monoclinic ZrO2 [P21/c], Ti on Zr's site next to a vacancy of O, charge -1, spin 1/2, on the O site with 3 Zr at a mean 2.09 Å, about C1 symmetry, nucleus: Zr with 6 O at 2.04 to 2.29 Å, 3.85 Å from the atom with the most spin
functional: PBEsol on HSE06 geometries
remark: hardly checked against measurements for such a metal; the isotropic part lacks core polarization
⁹¹Zr anisotropic hyperfine coupling constant b (A∥ = a + 2b): 2.21 MHz

ordered Hf₀.₅Zr₀.₅O₂ [Pc], C_O-La_Hf, polar orthorhombic phase, Hf and Zr in alternate (001) planes, charge 0, spin 1/2, on the O site with 2 Hf and 2 Zr at a mean 2.19 Å, about C1 symmetry, nucleus: Zr with 7 O at 2.00 to 2.58 Å and 1 C at 2.15 Å, 2.15 Å from the atom with the most spin
functional: r2SCAN on HSE06 geometries
remark: this charge is never the stable one; the isotropic part lacks core polarization; in a test radical the isotropic part was over 25% off the all-electron value
⁹¹Zr anisotropic hyperfine coupling constant b (A∥ = a + 2b): -1.36 MHz